DFT results

* triclinic Mg2 Pd8 Pt3(010) slab [P-1], 5.9-Å-thick slab: PET-MAD-S 1.6 (machine-learned potential) surface energy 1.7 J/m²
* tetragonal Al5 Cu4 Rh1(110) slab [P4/m], 4.6-Å-thick slab: PBEsol surface energy 1.7 J/m²